DFT results

When CdZr₂N (Cmcm, orthorhombic) is calculated with GGA-PBEsol, the E_form is -1.11 eV atom⁻¹. We ran MACE-MPA-0 (machine-learned potential) on In₄CuP₄Se (R3m, rhombohedral) and found that its lowest zone-center optical phonon frequency (negative if imaginary) is 33.85 cm⁻¹. When CaAgO2 (P4/mmm) is calculated with r²SCAN, the calculated energy band gap is 0.00 eV. When Pt2AuZn3 (P4/mmm) (at 3 GPa) is calculated with CHGNet 0.3.0 (machine-learned potential) (remark: doubtful: it relaxed to a cell whose proportions differ from the given one's by over 8%), the lowest zone-center optical phonon frequency (negative if imaginary) is 28.15 cm⁻¹.